DFT results

compound  space group  theory  remark  result
Fe2BiSi2O9  P1  r2SCAN+U+rVV10  -  3p orbital population per Si atom (occupied states) 0.9; band center ε_3p − E_VBM of occupied Si states -5.93 eV; 2p orbital population per O atom (occupied states) 5.1; band center ε_2p − E_VBM of occupied O states -3.44 eV
AgCaAsO4  Cmcm  r2SCAN meta-GGA  -  C44 33.4 GPa; C55 36.6 GPa; C66 26.9 GPa
Ir2RuV3  P4/mmm  r2SCAN meta-GGA  -  density of states at the Fermi level with spin-orbit coupling 0.84 per eV per atom; E_coh with spin-orbit coupling 5.89 eV per atom
GaIr2BaAs  I4mm  r2SCAN meta-GGA  metallic, and in good metals electrons carry most of the heat  electron thermal conductivity ke at 300 K (WF law) 29 W/(m·K); Pugh's ratio B/G 1.54; speed of longitudinal sound waves 3.71 km/s; transverse wave speed cT 2.19 km/s; mean sound speed 2.43 km/s; T_Debye 261 K; minimum lattice thermal conductivity κ_min 0.59 W/(m·K)